Crystal & Symmetry & Case & Functional & Remark & ΔH_f [eV/atom] \\
\hline
monoclinic ordered Sn0.5Ge0.5Se2 & P2/m & freestanding sheet, 1L & SevenNet-l3i5 (machine-learned potential) & doubtful: it includes the strain energy of another functional's geometry & -0.23 \\
monoclinic Na6MgSn2 & C2/m & - & MACE-MPA-0 (machine-learned potential) & - & -0.15 \\
orthorhombic NbVO5 & Pnma & - & r2SCAN+D3(BJ)-ATM & - & -2.70 \\
monoclinic Ta2PdS6 & C2/m & - & HSE06+D3(BJ) & - & -1.09 \\
BAl4PSb2As2 & Pm & - & HSE & doubtful: it includes the strain energy of another functional's geometry & -0.23 \\
rhombohedral La2AsTe & R-3m & - & PET-OMAD-S (machine-learned potential) & - & -1.47 \\
Zr2TaMoC4 & R3m & - & GGA-PBEsol & - & -0.63 \\
monoclinic BaPbIn4O8 & P2/m & - & BEEF-vdW & doubtful: it includes the strain energy of another functional's geometry & -1.62 \\
tetragonal Zr2Pt2AlBi & I-42d & - & WC & doubtful: it includes the strain energy of another functional's geometry & -0.92 \\
monoclinic Na2LaYTeS3 & Pm & - & PET-OMat-S (machine-learned potential) & - & -1.70 \\
Mg6SeS5 & Pm & - & PET-OMAD-S+D3(BJ) (machine-learned potential) & - & -1.44 \\
orthorhombic VMoSi2Ge2 & Aem2 & - & rSCAN & doubtful: it includes the strain energy of another functional's geometry & -0.23 \\